| Formula | Case | Theory | Maximum local spin moment [μB] |
|---|---|---|---|
| weberite-type AlCoAg<sub>2</sub>F<sub>7</sub> | - | r²SCAN | 2.770 |
| manganese(II) iodide | sheet, +2% uniaxial strain along a shortest lattice vector, other dimensions held | PBE | 4.213 |